Simulation summary

- HfSiGe2O8 in P-1, P-1 order with 50% unlike pairs: LDA (remark: doubtful: it includes the strain energy of another functional's geometry) energy of formation -2.72 eV/atom
- Ni2 Si3 W1 in R3m: HSE06 (remark: doubtful: it includes the strain energy of another functional's geometry) energy of formation -0.13 eV/atom
- Ni2 V1 in I4/mmm: HSE06 energy of formation -0.14 eV/atom
- Al3 Co1 Hf3 Pt2 in P-62m: SevenNet-l3i5 (machine-learned potential) energy of formation -0.90 eV/atom
- HfPd4Sn3 in R-3m: PET-OMAD-S (machine-learned potential) energy of formation -0.56 eV/atom
- C40 TaSi2: WC (remark: doubtful: it includes the strain energy of another functional's geometry) energy of formation -0.54 eV/atom; vs expt.: formation enthalpy -119.3 kJ/mol, or -0.4122 eV/atom (298 K)
- C1 N1 Nb1 Zr1 in P4/mmm: PBEsol energy of formation -1.25 eV/atom
- Al1 As3 B1 In1 in P3m1, ordered, space group P3m1, 50% unlike pairs: r2SCAN energy of formation -0.13 eV/atom
- Cu2 Mg1 S2 Se1 Si1 Te1 in Cc: PBEsol energy of formation -0.41 eV/atom
- ScBi2Se4 in R-3m: LDA (remark: doubtful: it includes the strain energy of another functional's geometry) energy of formation -0.75 eV/atom
- Al2 Ni1 Ru4 Ta1 in R-3m: SevenNet-l3i5 (machine-learned potential) energy of formation -0.46 eV/atom
- Fe1 H6 Pb2 in Fm-3m: PET-OMat-S (machine-learned potential) energy of formation 0.17 eV/atom